SiH₂Cl on δ-Ni₂Si(100) in the b < a < c setting, Ni-terminated, precovered with CH₂CHCH₂ (2.9 nm⁻²), periodic surface cell of 1.05 square nanometres by rev-vdW-DF2 (remark: the layer rearranges into a higher form than its reference, and a lower one may exist) → shortest bond from adsorbate Si to surface Ni 2.21 Å, shortest bond from adsorbate H to surface Ni 1.63 Å, longest Si-H bond length within the adsorbate 1.68 Å, Si-Cl bond length within the adsorbate 2.12 Å